Computed values

1. Bi3InS6 (R3m): derived from AMSET without the carriers' screening of phonons (r2SCAN's bands fitted to HSE06's, with spin-orbit coupling), and from the phonons' Boltzmann equation (r2SCAN+rVV10) maximum n-type thermoelectric figure of merit at room temperature using the computed κL 0.053
2. hexagonal GaTe (P63/mmc): derived from AMSET without the carriers' screening of phonons (r2SCAN's bands fitted to HSE06's, with spin-orbit coupling), and from the phonons' Boltzmann equation (r2SCAN+rVV10) maximum n-type thermoelectric figure of merit at room temperature using the computed κL 0.0429
3. monoclinic PbSc2Te4 (C2/m, monoclinic): derived from AMSET without the carriers' screening of phonons (r2SCAN's bands fitted to HSE06's, with spin-orbit coupling), and from the phonons' Boltzmann equation (r2SCAN+rVV10) maximum n-type thermoelectric figure of merit at room temperature using the computed κL 0.191
4. stannite Cu2ZnSiTe4: derived from AMSET without the carriers' screening of phonons (r2SCAN's bands fitted to HSE06's, with spin-orbit coupling), and from the phonons' Boltzmann equation (r2SCAN+rVV10) maximum n-type thermoelectric figure of merit at room temperature using the computed κL 0.0479
5. orthorhombic RuSi2 (Cmce, orthorhombic): derived from AMSET without the carriers' screening of phonons (r2SCAN's bands fitted to HSE06's, with spin-orbit coupling), and from the phonons' Boltzmann equation (r2SCAN) maximum n-type thermoelectric figure of merit at room temperature using the computed κL 0.0227
6. tetragonal Cu2MgSnTe4 (I-42m, tetragonal): derived from AMSET without the carriers' screening of phonons (r2SCAN's bands fitted to HSE06's, with spin-orbit coupling), and from the phonons' Boltzmann equation (r2SCAN) maximum n-type thermoelectric figure of merit at room temperature using the computed κL 0.084
7. tetragonal ZnAl2GeN4 (I-42m, tetragonal): derived from AMSET without the carriers' screening of phonons (r2SCAN's bands fitted to HSE06's, with spin-orbit coupling), and from the phonons' Boltzmann equation (r2SCAN) maximum n-type thermoelectric figure of merit at room temperature using the computed κL 0.002
8. Ba3ThSe7 (Imm2): derived from AMSET without the carriers' screening of phonons (r2SCAN's bands fitted to HSE06's, with spin-orbit coupling), and from the phonons' Boltzmann equation (r2SCAN+rVV10) maximum n-type thermoelectric figure of merit at room temperature using the computed κL 0.1005
9. orthorhombic MgGeN2: derived from AMSET without the carriers' screening of phonons (r2SCAN's bands fitted to HSE06's, with spin-orbit coupling), and from the phonons' Boltzmann equation (r2SCAN) maximum n-type thermoelectric figure of merit at room temperature using the computed κL 0.002
10. CuGaSeS (I212121): derived from AMSET without the carriers' screening of phonons (r2SCAN's bands fitted to HSE06's, with spin-orbit coupling), and from the phonons' Boltzmann equation (r2SCAN) maximum n-type thermoelectric figure of merit at room temperature using the computed κL 0.0202